Calculated properties

NaTi<sub>2</sub>CO<sub>2</sub> in P-3m1 was studied in PBEsol, where its room-temperature resistivity equals 25 micro-ohm cm.